Within LDA, the CaSi4Sr (11-20) surface (space group P-3m1) (7.8 Å thick film) is found to have a vacuum work function of 3.7 eV.
the RuSiTi (100) surface (space group Pnma) (9.0 Å thick film) was studied in MS0, where its vacuum work function equals 4.7 eV.
Within LDA, the Ag4Al3 (100) surface (space group Immm) (6.1 Å thick film) is found to have a vacuum work function of 4.4 eV.
A film with its surfaces parallel to the (001) planes of GeNbSc (~7 Å thick, indexed on the ordered crystal's axes) was studied in BEEF-vdW, where its vacuum work function equals 2.7 eV.
the rocksalt gallium telluride (110) surface (10.2 Å thick film) was studied in PBEsol, where its vacuum work function equals 4.6 eV.
Within HSE06, a film with its surfaces parallel to the (101) planes of CuInSn (approximately 11 Å thick, {111} in cubic notation, with bismuth replacing the outermost indium) is found to have a vacuum work function of 4.2 eV.
Within r2SCAN, the Nb2Se4V (010) surface (space group C2/m) (3.4 Å thick film) (remark: not the ground state) is found to have a vacuum work function of 4.5 eV.
the Au2TiZn2 (010) surface (space group Cmcm) (8.6 Å thick film) was studied in r2SCAN, where its vacuum work function equals 4.4 eV.
Within SCAN+rVV10, the (001) surface of VCuAl (space group P4/nmm) (8.4 Å film) is found to have a vacuum work function of 4.6 eV.
the B2Rh2Sr (010) surface (space group Fddd) (9.3 Å thick film) was studied in r2SCAN, where its vacuum work function equals 3.8 eV.
the Al6CuRh5 (001) surface (space group Immm) (12.8 Å thick film) was studied in r2SCAN+rVV10+SOC, where its vacuum work function equals 4.9 eV.
Within HSE06, the Al3Cr (0001) surface (space group P6_3/mmc) (4.5 Å thick film) (remark: doubtful) is found to have a vacuum work function of 4.2 eV.